First-principles data

| compound | symmetry | functional | result |
|---|---|---|---|
| orthorhombic IrRh5Fe6 | Immm | r²SCAN | DOS at the Fermi level 0.84 per eV per atom |
| monoclinic Cr2ScRbO8 | C2/m | r²SCAN | EFG Vzz (Rb) -3.89 ×10²¹ V/m²; asymmetry parameter of the electric field gradient at Rb 0.06; Rb quadrupolar coupling constant CQ (absolute value) 12.6 MHz; highest-frequency Rb NQR line 6.28 MHz; EFG Vzz (Sc) -0.65 ×10²¹ V/m²; asymmetry parameter of the electric field gradient at Sc 0.11 |
| La2Zr2O5Te2 | I4/mmm | r²SCAN+rVV10 | modulus of rigidity (G) 40.3 GPa; elastic modulus 99.5 GPa; ν 0.24; ρ 5.85 g cm⁻³; K 48.3 GPa; universal anisotropy index A^U 2.8 |
| Ba2GaTeSe5 | Cmc21 | r²SCAN+rVV10 | DOS at the Fermi level 0.065 per eV per atom |